Al3CuTb3Ge2 (P-62m, No. 189)
functional: r²SCAN
mean interband ε2 from 800 to 2500 nm: 21

CuRu4Zr5 (P4/mmm, No. 123)
functional: r²SCAN
mean interband ε2 from 800 to 2500 nm: 34

Ga4Ca2Ba (Immm, No. 71)
functional: r²SCAN
mean interband ε2 from 800 to 2500 nm: 19

Ti5Tc4Cu (P4/mmm)
functional: r²SCAN
mean interband ε2 from 800 to 2500 nm: 35

In4Au3Pd4 (Immm, No. 71)
functional: r²SCAN
mean interband ε2 from 800 to 2500 nm: 46

Sc2AgAl8 (P4/mmm)
functional: r²SCAN
mean interband ε2 from 800 to 2500 nm: 34

In2Sr (Imma, No. 74)
functional: r²SCAN
mean interband ε2 from 800 to 2500 nm: 28

Pt2LaSrGe4 (Amm2, No. 38)
functional: r²SCAN
mean interband ε2 from 800 to 2500 nm: 26

Ta4NbGeB2 (I4/mcm)
functional: r²SCAN
mean interband ε2 from 800 to 2500 nm: 33

CuIr2Rh (P4mm, No. 99)
functional: r²SCAN
mean interband ε2 from 800 to 2500 nm: 94

Bi4AuRh (C2/c, No. 15)
functional: r2SCAN+rVV10
mean interband ε2 from 800 to 2500 nm: 41

Ti2Zr2SbAs (I4mm, No. 107)
functional: r²SCAN
mean interband ε2 from 800 to 2500 nm: 31

Pt2LaAs2 (P4/nmm, No. 129)
functional: r²SCAN
mean interband ε2 from 800 to 2500 nm: 31

SnAu8 (Immm, No. 71)
functional: r²SCAN
mean interband ε2 from 800 to 2500 nm: 42

Ru6VSc5 (Cmmm, No. 65)
functional: r²SCAN
mean interband ε2 from 800 to 2500 nm: 16

SnIn3Sr (Cmcm, No. 63)
functional: r²SCAN
mean interband ε2 from 800 to 2500 nm: 25

YNiSi2 (R-3m)
functional: r²SCAN
mean interband ε2 from 800 to 2500 nm: 14

AlGa2Zr2 (P4/mbm, No. 127)
functional: r²SCAN
mean interband ε2 from 800 to 2500 nm: 28

La2RhSi3 (P6/mmm)
functional: r²SCAN
mean interband ε2 from 800 to 2500 nm: 21

Ir3Ti2Sc (P4/mmm, No. 123)
functional: r²SCAN
mean interband ε2 from 800 to 2500 nm: 25

AgRu2La6 (C2/m, No. 12)
functional: r²SCAN
mean interband ε2 from 800 to 2500 nm: 46

Al13Fe3 (R3c, No. 161)
functional: r²SCAN
mean interband ε2 from 800 to 2500 nm: 34

Ga2YLa (Fm-3m, No. 225)
functional: r²SCAN
mean interband ε2 from 800 to 2500 nm: 30

Au5Ag2Sb (Cmmm, No. 65)
functional: r²SCAN
mean interband ε2 from 800 to 2500 nm: 57